## In2NP (R3m)
MACE-MPA-0+D3(BJ) (machine-learned potential) results
average volume per atom: 20.4 Å^3/atom